Calculated properties

## C6H4ClN3O5 in P21/c, no. 14
r2SCAN+rVV10 results
energy above the convex hull: 621 meV per atom
E_coh: 4.66 eV per atom
ρ: 1.84 g/cm3

## Tl3InF4 in Pmn21, no. 31
r2SCAN+rVV10 results
energy above the convex hull: 37 meV per atom
E_coh: 3.56 eV per atom
ρ: 8.30 g/cm3
formation energy per atom including spin-orbit coupling: -1.835 eV per atom

## NpSe2S in P21/m, no. 11
r2SCAN+rVV10 results
energy above the convex hull: 1 meV per atom
E_coh: 4.68 eV per atom
ρ: 6.93 g/cm3
formation energy per atom including spin-orbit coupling: -1.320 eV per atom

## alpha-Ba2ZrF8
r2SCAN results
energy above the convex hull: 0.0 meV per atom
E_coh: 5.74 eV per atom
ρ: 5.31 g/cm3

## BaFeNpO5 in C2/c, no. 15
r2SCAN+U results
energy above the convex hull: 92 meV per atom
ρ: 6.58 g/cm3
formation energy per atom including spin-orbit coupling: -2.877 eV per atom

## double perovskite Ba2MnMoO6
r2SCAN+U results
energy above the convex hull: 0.0 meV per atom
ρ: 6.28 g/cm3

## AuCrI4 in C2/c, no. 15
r2SCAN+U+rVV10 results
energy above the convex hull: 92 meV per atom
ρ: 5.28 g/cm3
formation energy per atom including spin-orbit coupling: -0.273 eV per atom

## Ca2YAgS4 in P2/m, no. 10
r2SCAN results
energy above the convex hull: 47 meV per atom
E_coh: 4.84 eV per atom
ρ: 3.78 g/cm3